Computed values

Mg3Cd3La8Ge2 (#139); SG4; atomic volume 28.3 Å³/atom